Simulation summary

Crystal & Theory & Remark & Energy of substitutional Bi relative to the lowest-energy Bi configuration there [eV] & Relative stability of the Bi_Cu–V_Cu pair (energy above the most stable Bi state there) [eV] \\
\hline
Bi diffusion along the Σ3 (111)[1-10] symmetric tilt grain boundary in fcc Cu & RPBE & the same calculation in r2SCAN missed its lab check & 0.00 & 0.46 \\